Computed values

Q: What does RPBE on r²SCAN geometries give for substitutional Na on the Ru site in amorphous Ru₅₀Ti₅₀ (averaged over the different sites) (remark: not checked against measurements; a learned potential made the glass; only 2 sites gave a value; sites were chosen for an easy hop of the host's atom)?
A: The solute–vacancy binding energy for an adjacent Ru vacancy (positive = attraction) is 0.10 eV.